Simulation summary

Q: What does DFT (PBE) give for Ga substituting for Ge (site 4 of 4) in GeSi2 (Cm) (1 in 12)?
A: The substitution energy E_sub is 0.46 eV.